Simulation summary

[r²SCAN+U] La2CoSnO6 in P21/c, #14: volume per atom = 13.1 Å3/atom